Q: What does optPBE-vdW give for Ti3C (space group Cmmm)?
A: The atomic volume is 14.7 A^3/atom.

Q: What does SevenNet-l3i5 (machine-learned potential) give for Cs₂KRbAu₂P₂ (space group No. 6)?
A: The atomic volume is 34.1 A^3/atom.

Task: estimate the r²SCAN result for Mn (space group No. 166) (-1% biaxial strain in the (0001) plane).
Answer: wavenumber of the lowest-lying optical phonon at the Brillouin zone centre (negative if imaginary) 125.3 cm⁻¹

Task: estimate the B3PW91 result for MgHg₃S₂Te₂ (space group No. 160).
Answer: theoretical Eg 0.24 eV

Q: What does rVV10 give for HfV₄Se₁₀ (space group No. 164) (remark: without LO-TO splitting)?
A: The ω_max(Γ) is 283 cm⁻¹.

Q: What does r²SCAN give for Zn2HfO4 (space group C2/m)?
A: The effective mass of electrons is 0.36 mₑ.

Q: What does r²SCAN give for BaYAg₂ (space group No. 123)?
A: The atomic volume is 28.3 A^3/atom.

Q: What does HSE06+D3(BJ) give for TeSe₂ (space group No. 5)?
A: The theoretical Eg is 1.02 eV.

Q: What does DFT-LDA give for Zr₂MoAu (space group No. 225) (+3% biaxial strain in the (001) plane)?
A: The electronic density of states near the Fermi level (within about 0.2 eV) is 0.809 states/eV per atom, the average Fermi velocity is 3.870 10⁵ m/s, the energy relative to the unstrained structure is 17.49 meV atom⁻¹ and the average of the two in-plane principal stresses (tension taken as positive) is 5.543 GPa.

Task: estimate the mTASK result for Ca₂FeCo₃Si₂P₂ (space group No. 5) (+2.4% biaxial strain in the (001) plane).
Answer: electronic density of states near the Fermi level (within about 0.2 eV) 0.419 states/eV per atom

Q: What does PBEsol+DMFT give for La₃RuBi (space group No. 160)?
A: The maximum PM-phase persistent d-shell moment is 0.000 μ_B, the highest instantaneous on-site magnetic moment of the d electrons is 1.431 μ_B and the quasi-particle mass in units of the bare band mass is 1.012.

Task: estimate the r²SCAN result for MgScCo2Ni2 (space group Imm2).
Answer: density 6.306 g cm⁻³, avg. NN distance rNN 2.522 Å, a-axis lattice constant 4.741 Å, cell length b 4.913 Å, cell length c 6.885 Å and average nearest-neighbor distance around Ni (CN = 6) 2.435 Å

Task: estimate the HSE03 result for CaZnPN (space group P4/nmm) (on the lattice of CaNiPN).
Answer: electronic density of states near the Fermi level (within about 0.2 eV) 0.111 states/eV per atom

Task: estimate the GGA-PBEsol result for LiMg₂GaS₄ (space group No. 121).
Answer: single-crystal elastic constant C13 45.69 GPa, single-crystal elastic constant C33 64.94 GPa, single-crystal elastic constant C44 29.81 GPa, νH 0.333, speed of sound (longitudinal, polycrystalline) 5.567 km/s and polycrystalline transverse sound velocity 2.784 km/s

Task: estimate the optB88-vdW result for Ba₂HFBr₂ (space group No. 115).
Answer: effective mass of electrons 0.59 mₑ

Q: What does rev-vdW-DF2 give for BiGaO₃ (space group No. 8)?
A: The hole conductivity effective mass (directional harmonic mean) is 0.845 mₑ.